Computed values

When an O atom (bonded to 2 In and 1 Ga; 3.22 Å from the defect) at interstitial H (charge +1; as a hydroxyl; nearest metals Zn at 2.2 Å, In at 2.5 Å, In at 2.6 Å, Ga at 2.6 Å and In at 2.7 Å) in InGaZnO4 with an amorphous structure is calculated with HSE06 on r2SCAN geometries (remark: such values missed their lab check; a learned potential made the glass), the C_Q (e²qQ/h) of ¹⁷O is 4.70 MHz.